First-principles data

wurtzite gallium nitride in P63mc, no. 186, H interstitial adjacent to Ca at the Ga position, charge +1, spin 1/2, about C1 symmetry, nucleus: Ga with 4 N at 1.93 to 1.95 Å, 4.69 Å from the atom with the most spin | PBEsol on HSE06 geometries (remark: the sign means little, as η is near 1) | e²qQ/h for ⁶⁹Ga: -4.12 MHz
niobium disilicide (NbSi2) in P6222, no. 180, vacancy-assisted Be migration, substitutional on the Si site, paired with V_Si | PBEsol on r2SCAN geometries (remark: not checked against measurements) | Eb(solute–vacancy), with Eb > 0 for attraction: -0.07 eV
interstitial O in amorphous In-Ga-Zn oxide (In:Ga:Zn = 1:4:1), mean over sites | HSE06 (relaxed in HSE06) (remark: a learned potential made the glass; not checked against measurements; it may sooner change its charge at some sites; a lower hop is often missed) | lowest single-hop barrier (charge -2, the spare oxide ion moves on): 0.87 eV
reaction Cu(P(CH3)3)(acac)* → Cu(CH3C(O)CHC(CH2)O)(P(CH3)3)* + H* on Al-terminated θ-CuAl2(001) precovered with 15.9 Al per nm², 1.83 nm² cell, acac: acetylacetonate | harmonic transition-state theory on rev-vdW-DF2 (remark: this method missed its lab check on clean surfaces' barriers; the surface itself rearranges; may be too fast, as any rise to the separated fragments isn't counted) | log10 of the reactive sticking coefficient at 300 °C: 0.0